First-principles data

crystal & space group & system & theory & SOC-included HSE06 gap of the input bands [eV] \\
\hline
Mg$_{6}$Se$_{5}$S & C2/m & - & r²SCAN's bands fitted to HSE06's (with spin-orbit coupling) & 2.65 \\
pyrite-type MgSe$_{2}$ & Pa-3 & temperature: 600, bands: hse06, carriers: holes, doping: 19 & r²SCAN's bands fitted to HSE06's (with spin-orbit coupling) & 2.62 \\
chalcopyrite CuGaS$_{2}$ & - & temperature: 600, bands: hse06, carriers: electrons, doping: 19 & r²SCAN's bands fitted to HSE06's (with spin-orbit coupling) & 2.20 \\
Al$_{2}$GeTe & I-42d & - & r²SCAN's bands fitted to HSE06's (with spin-orbit coupling) & 1.45 \\
chalcopyrite MgSiAs$_{2}$ & I-42d & - & r²SCAN's bands fitted to HSE06's (with spin-orbit coupling) & 1.73 \\
B3 BeSe & - & - & r²SCAN's bands fitted to HSE06's (with spin-orbit coupling) & 3.32 \\
Mg2ZnTe3 & Cc & - & r²SCAN's bands fitted to HSE06's (with spin-orbit coupling) & 2.58 \\
Bi2SeS2 & R-3m & - & r²SCAN's bands fitted to HSE06's (with spin-orbit coupling) & 0.62 \\
Sr3Ge2O7 & I4/mmm & - & r²SCAN's bands fitted to HSE06's (with spin-orbit coupling) & 3.42 \\
Ga8SbAs7 & F-43m & - & r²SCAN's bands fitted to HSE06's (with spin-orbit coupling) & 0.83 \\
ScB$_{3}$O$_{6}$ & C2 & - & r²SCAN's bands fitted to HSE06's (with spin-orbit coupling) & 6.20 \\
Mg$_{2}$CdSe$_{3}$ & Cc & - & r²SCAN's bands fitted to HSE06's (with spin-orbit coupling) & 2.71 \\
SrCaP2 & P-62m & - & r²SCAN's bands fitted to HSE06's (with spin-orbit coupling) & 1.11 \\
MgCd$_{4}$Se$_{5}$ & I-4 & - & r²SCAN's bands fitted to HSE06's (with spin-orbit coupling) & 1.81 \\
Cd3Te2S & Cc & temperature: 600, bands: hse06, carriers: electrons, doping: 19 & r²SCAN's bands fitted to HSE06's (with spin-orbit coupling) & 1.29 \\
AgCuCdSiTe4 & I-4 & - & r²SCAN's bands fitted to HSE06's (with spin-orbit coupling) & 1.11 \\
half-Heusler LiZnAs & F-43m & - & r²SCAN's bands fitted to HSE06's (with spin-orbit coupling) & 1.54 \\
La$_{2}$GeCl$_{2}$ & P-3m1 & - & r²SCAN's bands fitted to HSE06's (with spin-orbit coupling) & 0.74 \\
Li$_{2}$ZnSiTe$_{4}$ & I-42m & - & r²SCAN's bands fitted to HSE06's (with spin-orbit coupling) & 1.56 \\
wurtz-stannite Li$_{2}$CdSnS$_{4}$ & - & - & r²SCAN's bands fitted to HSE06's (with spin-orbit coupling) & 3.08 \\
SrZn$_{2}$N$_{2}$ & P-3m1 & - & r²SCAN's bands fitted to HSE06's (with spin-orbit coupling) & 1.65 \\
Cd4ZnSe5 & R3m & - & r²SCAN's bands fitted to HSE06's (with spin-orbit coupling) & 1.41 \\
AgCdGaTe$_{3}$ & Cc & temperature: 300, bands: hse06, carriers: electrons, doping: 19 & r²SCAN's bands fitted to HSE06's (with spin-orbit coupling) & 0.92 \\
Mo$_{2}$TeSe$_{3}$ & Pbcm & temperature: 300, bands: hse06, carriers: electrons, doping: 19 & r²SCAN's bands fitted to HSE06's (with spin-orbit coupling) & 1.30 \\